Simulation summary

compound  case  functional  remark  result
wurtzite ZnO with Be on 25% of the cation sites  (0001) film at -3% biaxial strain, one quasi-random Zn36Be12O48 cell, single domain  r²SCAN+rVV10  this method missed its lab check; functionals disagree widely  effective d33 of a film clamped by its substrate, along the film normal 1.53 pm/V
polar orthorhombic (Pca21) Hf0.5Zr0.5O2 with Y on 6.25% of the cation sites and Ta on 6.25% of the cation sites  (001) film at -2% biaxial strain, one quasi-random Hf14Zr14Y2Ta2O64 cell, single domain, axis 1 the long one and 3 along the polarization as counted from fluorite  GGA-PBEsol  not checked against measurements  effective d33 of a film clamped by its substrate, along the film normal -2.12 pm/V
polar o-Hf0.5Zr0.5O2 with 6.25% of the cations replaced by Ce  (111) film at -3% biaxial strain, one quasi-random Hf15Zr15Ce2O64 cell, single domain, axis 1 the long one and 3 along the polarization as counted from fluorite  LDA  not checked against measurements  effective d33 of a film clamped by its substrate, along the film normal -4.53 pm/V
boron-doped wurtzite AlN (8.33% of cation sites)  (0001) film at +1% biaxial strain, one quasi-random Al44B4N48 cell, single domain  r²SCAN+rVV10  this method missed its lab check  effective d33 of a film clamped by its substrate, along the film normal 4.42 pm/V
yttrium-doped wurtzite AlN (33.3% of cation sites)  (0001) film at -2% biaxial strain, one quasi-random Al32Y16N48 cell, single domain  r²SCAN+rVV10  this method missed its lab check  effective d33 of a film clamped by its substrate, along the film normal 6.40 pm/V
polar orthorhombic (Pca21) Hf0.5Zr0.5O2 with La on 12.5% of the cation sites and Nb on 12.5% of the cation sites  stress-free, one quasi-random Hf12Zr12La4Nb4O64 cell, single domain, axis 1 the long one and 3 along the polarization as counted from fluorite  GGA-PBEsol  not checked against measurements; linear only in small strains  piezoelectric strain coefficient d33,f of a laterally clamped film, along c -19.97 pm/V
polar orthorhombic (Pca21) HfO2 with La on 6.25% of the cation sites and Nb on 6.25% of the cation sites  (001) film at +2% biaxial strain, one quasi-random Hf28La2Nb2O64 cell, single domain, axis 1 the long one and 3 along the polarization as counted from fluorite  r²SCAN  not checked against measurements  effective d33 of a film clamped by its substrate, along the film normal -8.44 pm/V
gadolinium-doped wurtzite AlN (16.7% of cation sites)  (0001) film at -3% biaxial strain, one quasi-random Al40Gd8N48 cell, single domain  GGA-PBEsol  the same calculation in r2SCAN+rVV10 missed its lab check  effective d33 of a film clamped by its substrate, along the film normal 3.18 pm/V
polar orthorhombic (Pca21) ZrO2 with Ti on 12.5% of the cation sites  (001) film at +2% biaxial strain, one quasi-random Zr28Ti4O64 cell, single domain, axis 1 the long one and 3 along the polarization as counted from fluorite  r²SCAN+rVV10  not checked against measurements; the polar phase is strongly distorted  effective d33 of a film clamped by its substrate, along the film normal -11.31 pm/V
polar orthorhombic (Pca21) HfO2 with Al on 6.25% of the cation sites and Nb on 6.25% of the cation sites  (001) film at 0% biaxial strain, one quasi-random Hf28Al2Nb2O64 cell, single domain, axis 1 the long one and 3 along the polarization as counted from fluorite  r²SCAN  not checked against measurements  effective d33 of a film clamped by its substrate, along the film normal -3.81 pm/V
ZrO2:Ca (Pca2₁, 3.12% cation-site substitution, 1.56% of O sites vacant for charge balance)  (001) film at 0% biaxial strain, one quasi-random Zr31CaO63 cell, single domain, axis 1 the long one and 3 along the polarization as counted from fluorite  r²SCAN  not checked against measurements  effective d33 of a film clamped by its substrate, along the film normal -3.44 pm/V
yttrium-doped wurtzite Al0.75Sc0.25N (16.7% of cation sites)  (0001) film at -3% biaxial strain, one quasi-random Al28Sc12Y8N48 cell, single domain  GGA-PBEsol  the same calculation in r2SCAN+rVV10 missed its lab check  effective d33 of a film clamped by its substrate, along the film normal 8.07 pm/V
gadolinium-doped wurtzite GaN (16.7% of cation sites)  (0001) film at +2% biaxial strain, one quasi-random Ga40Gd8N48 cell, single domain  r²SCAN+rVV10  this method missed its lab check  effective d33 of a film clamped by its substrate, along the film normal 5.97 pm/V
polar o-ZrO2 with 6.25% of the cations replaced by Ce  (001) film at +2% biaxial strain, one quasi-random Zr30Ce2O64 cell, single domain, axis 1 the long one and 3 along the polarization as counted from fluorite  r²SCAN  not checked against measurements  effective d33 of a film clamped by its substrate, along the film normal -6.59 pm/V
ZrO2:Y (Pca2₁, 6.25% cation-site substitution, 1.56% of O sites vacant for charge balance)  (001) film at +1% biaxial strain, one quasi-random Zr30Y2O63 cell, single domain, axis 1 the long one and 3 along the polarization as counted from fluorite  GGA-PBEsol  not checked against measurements  effective d33 of a film clamped by its substrate, along the film normal -4.90 pm/V
orthorhombic Pca2₁ Hf0.5Zr0.5O2  (011) film at 0% biaxial strain, one quasi-random Hf16Zr16O64 cell, single domain, axis 1 the long one and 3 along the polarization as counted from fluorite  r²SCAN  not checked against measurements  effective d33 of a film clamped by its substrate, along the film normal -1.78 pm/V
polar o-ZrO2 with 12.5% of the cations replaced by Ce  (111) film at 0% biaxial strain, one quasi-random Zr28Ce4O64 cell, single domain, axis 1 the long one and 3 along the polarization as counted from fluorite  LDA  not checked against measurements  effective d33 of a film clamped by its substrate, along the film normal -1.75 pm/V
polar o-ZrO2 with 6.25% of the cations replaced by Ti  (001) film at +3% biaxial strain, one quasi-random Zr30Ti2O64 cell, single domain, axis 1 the long one and 3 along the polarization as counted from fluorite  GGA-PBEsol  not checked against measurements  effective d33 of a film clamped by its substrate, along the film normal -20.75 pm/V
ZrO2:Ba (Pca2₁, 3.12% cation-site substitution, 1.56% of O sites vacant for charge balance)  (001) film at +3% biaxial strain, one quasi-random Zr31BaO63 cell, single domain, axis 1 the long one and 3 along the polarization as counted from fluorite  LDA  not checked against measurements  effective d33 of a film clamped by its substrate, along the film normal -8.35 pm/V
polar o-Hf0.5Zr0.5O2 with 6.25% of the cations replaced by Ge  (001) film at -2% biaxial strain, one quasi-random Hf15Zr15Ge2O64 cell, single domain, axis 1 the long one and 3 along the polarization as counted from fluorite  LDA  not checked against measurements  effective d33 of a film clamped by its substrate, along the film normal -2.98 pm/V
Hf0.5Zr0.5O2:Y (Pca2₁, 6.25% cation-site substitution, 1.56% of O sites vacant for charge balance)  (001) film at +2% biaxial strain, one quasi-random Hf15Zr15Y2O63 cell, single domain, axis 1 the long one and 3 along the polarization as counted from fluorite  GGA-PBEsol  not checked against measurements  effective d33 of a film clamped by its substrate, along the film normal -5.76 pm/V
orthorhombic Pca2₁ HfO2  (111) film at +1% biaxial strain, single domain, axis 1 the long one and 3 along the polarization as counted from fluorite  LDA  not checked against measurements  effective d33 of a film clamped by its substrate, along the film normal -1.07 pm/V
polar orthorhombic (Pca21) ZrO2 with Gd on 12.5% of the cation sites and Nb on 12.5% of the cation sites  stress-free, one quasi-random Zr24Gd4Nb4O64 cell, single domain, axis 1 the long one and 3 along the polarization as counted from fluorite  r²SCAN+rVV10  not checked against measurements  piezoelectric strain coefficient d33,f of a laterally clamped film, along c -7.33 pm/V
HfO2:Sc (Pca2₁, 12.5% cation-site substitution, 3.12% of O sites vacant for charge balance)  (111) film at +2% biaxial strain, one quasi-random Hf28Sc4O62 cell, single domain, axis 1 the long one and 3 along the polarization as counted from fluorite  r²SCAN  not checked against measurements  effective d33 of a film clamped by its substrate, along the film normal 0.19 pm/V